First-principles data

Compound	Symmetry	Functional	Result
Ca2EuLa3Zn3In3	Imm2	r²SCAN	calculated E_gap 0.00 eV
Ti2Nb2SeS	Imma	LDA	density of states within about 0.4 eV of the Fermi energy 0.658 states/eV per atom
C3A (Ca3Al2O6)	I4/mmm, No. 139	r²SCAN	electron band mass 0.61 m_0
Ca3SeSi3	Cmmm, No. 65	HSE06	maximum zone-centre vibrational frequency of the computational cell 650.8 cm^-1